Calculated properties

According to r²SCAN, the (100) surface of VW2MnB4 in Pmm2 (ending in VWB2 over WMnB2) has a work function of 4.40 eV.
At the r²SCAN level, a (211)-oriented LaRu4Sb12 surface in Im-3, No. 204 (outermost layer Ru (out of LaRu2), subsurface Sb) shows a work function of 4.49 eV.
At the r²SCAN level, a (041)-oriented NiAuF surface in Cmc21, No. 36 (outermost layer half a layer of Ni, subsurface F) shows a work function of 4.83 eV.
According to r²SCAN, the (011) surface of Y4Pd3Ge in Pmm2 (ending in Pd over Pd, Y, Y and Ge) has a work function of 3.77 eV.